Calculated properties

We ran DFT (r2SCAN) on melt-quenched amorphous silicon magnesium oxide (Si₀.₅₃Mg₀.₄₇O₁.₅₃) (remark: a learned potential made the glass) and found that its form. energy is -2.921 eV atom⁻¹.
We ran r2SCAN+D3 on melt-quenched amorphous As-Se-Si (41.5 at.% Se and 11.5 at.% Si, balance As) (remark: a learned potential made the glass) and found that its form. energy is -0.0757 eV atom⁻¹.
When amorphous Si77Ta23 oxide is calculated with DFT (r2SCAN) (remark: a learned potential made the glass), the form. energy is -2.916 eV atom⁻¹.
We ran DFT (r2SCAN) on melt-quenched amorphous Si₁₇.₉Sr₁₂.₃Y₁₂.₃O₃₉.₁N₁₈.₄ (remark: a learned potential made the glass) and found that its form. energy is -2.668 eV atom⁻¹.
When melt-quenched amorphous lanthanum silicon yttrium oxide (La₀.₃₈Si₀.₃₈Y₀.₂₄O₁.₆₉) is calculated with DFT (r2SCAN) (remark: a learned potential made the glass), the form. energy is -3.476 eV atom⁻¹.
When amorphous Al50Si38La12 oxynitride with 12% N is calculated with DFT (r2SCAN) (remark: a learned potential made the glass), the form. energy is -2.875 eV atom⁻¹.
We ran DFT (r2SCAN) on melt-quenched amorphous lanthanum silicon oxide (La₀.₅₉Si₀.₄₁O₁.₇₀₅) (remark: a learned potential made the glass) and found that its form. energy is -3.432 eV atom⁻¹.
We ran r2SCAN+D3 on amorphous As27Sb10Ge6Te46.7Se10.3 (remark: a learned potential made the glass) and found that its form. energy is 0.0505 eV atom⁻¹.
When melt-quenched amorphous Te-Ge-Se (37 at.% Ge and 6.3 at.% Se, balance Te) is calculated with r2SCAN+D3 (remark: a learned potential made the glass), the form. energy is 0.0220 eV atom⁻¹.
We ran r2SCAN+D3 on melt-quenched amorphous Te-Ge-Sb (20 at.% Ge and 19 at.% Sb, balance Te) (remark: a learned potential made the glass) and found that its form. energy is 0.00493 eV atom⁻¹.
We ran DFT (r2SCAN) on melt-quenched amorphous aluminum silicon lanthanum titanium oxide (Al₀.₅Si₀.₂₂La₀.₂Ti₀.₀₈O₁.₆₅) (remark: a learned potential made the glass) and found that its form. energy is -3.226 eV atom⁻¹.
When melt-quenched amorphous Al₂₀.₉Si₁₇.₁O₅₅.₂N₆.₈ is calculated with DFT (r2SCAN) (remark: a learned potential made the glass), the form. energy is -2.777 eV atom⁻¹.
We ran DFT (r2SCAN) on amorphous Si92Y8 oxide (remark: a learned potential made the glass) and found that its form. energy is -2.963 eV atom⁻¹.
We ran r2SCAN+D3 on melt-quenched amorphous Ge-Te-Si-Se (23.1 at.% Te, 20 at.% Si and 18.9 at.% Se, balance Ge) (remark: a learned potential made the glass) and found that its form. energy is 0.0135 eV atom⁻¹.
We ran DFT (r2SCAN) on melt-quenched amorphous aluminum lanthanum silicon oxide (Al₀.₅La₀.₂₆Si₀.₂₄O₁.₆₂) (remark: a learned potential made the glass) and found that its form. energy is -3.264 eV atom⁻¹.
We ran r2SCAN+D3 on melt-quenched amorphous Te-Se-Ge-As (23.1 at.% Se, 18 at.% Ge and 12 at.% As, balance Te) (remark: a learned potential made the glass) and found that its form. energy is 0.00392 eV atom⁻¹.
When melt-quenched amorphous S-Ge (18 at.% Ge, balance S) is calculated with r2SCAN+D3 (remark: a learned potential made the glass), the form. energy is -0.116 eV atom⁻¹.
When melt-quenched amorphous aluminum lanthanum tantalum oxide (Al₀.₅La₀.₃₆Ta₀.₁₄O₁.₆₄) is calculated with DFT (r2SCAN) (remark: a learned potential made the glass), the form. energy is -3.349 eV atom⁻¹.
We ran r2SCAN+D3 on amorphous Ge39Si10S31.6Se19.4 (remark: a learned potential made the glass) and found that its form. energy is -0.236 eV atom⁻¹.
We ran r2SCAN+D3 on melt-quenched amorphous Te-As-Ge-Si-Se (27 at.% As, 18 at.% Ge, 13 at.% Si and 7.6 at.% Se, balance Te) (remark: a learned potential made the glass) and found that its form. energy is 0.0325 eV atom⁻¹.
We ran r2SCAN+D3 on amorphous As27Se73 (remark: a learned potential made the glass) and found that its form. energy is 0.00932 eV atom⁻¹.
We ran DFT (r2SCAN) on melt-quenched amorphous aluminum lanthanum silicon oxide (Al₀.₅La₀.₃₆Si₀.₁₄O₁.₅₇) (remark: a learned potential made the glass) and found that its form. energy is -3.346 eV atom⁻¹.
When melt-quenched amorphous silicon aluminum strontium oxide (Si₀.₄₅Al₀.₂₈Sr₀.₂₇O₁.₅₉) is calculated with DFT (r2SCAN) (remark: a learned potential made the glass), the form. energy is -3.123 eV atom⁻¹.
We ran DFT (r2SCAN) on amorphous Mg65Si35 oxide (remark: a learned potential made the glass) and found that its form. energy is -2.914 eV atom⁻¹.